First-principles data

Formula  Case  Theory  Remark  Result
Cl at the Mo(110)/Ru(0001) coincidence interface  area per solute 1.05 nm², surface cell ratio 15:16, relative rotation 24.7°, residual Ru strain 3% / 0.9%  DFT-r2SCAN  not checked against measurements; an idealized interface, with no sites tried inside the Ru  E(solute on Ru fracture surface) − E(substitutional solute in bulk Mo) -5.90 eV
structurally rearranged amorphous Si3N4 surface bearing NH2 and NH groups  one impact of a neutral 35 eV Ar atom, incident along the normal, aimed at a point 0.1 Å from the middle of the widest gap between the top atoms, on a line that passes 1.87 Å from H 2.1 Å below the top and 0.54 Å from N 3.1 Å below the top, slab at 0 K  r2SCAN molecular dynamics  one trajectory, not a mean; a learned potential made the glass  closest-approach distance r_min of the projectile to any hydrogen atom 1.77 Å; closest-approach distance r_min of the projectile to any nitrogen atom 1.61 Å; closest-approach distance r_min of the projectile to any silicon atom 1.99 Å
wurtzite-type GaN with zinc substituted on 4.17% and niobium on 2.08% of the cation sites  unstressed, one Ga45Zn2NbN48 SQS, uniform polarity inversion across the flat-layer hexagonal state  r2SCAN+rVV10  -  volume per cation at the transition state 22.36 Å3; axial ratio c/a of the saddle-point configuration 1.427; calculated energy gap (at the transition state) 1.9 eV
cluster of 4 Rh atoms on the bare (010) surface of α-MoO3  no chemical reaction with the support  rev-vdW-DF2  the same calculation in r2SCAN+rVV10 missed its lab check; an atom lies within the surface  energy of the heaped or upright form less the flat-lying form 0.08 eV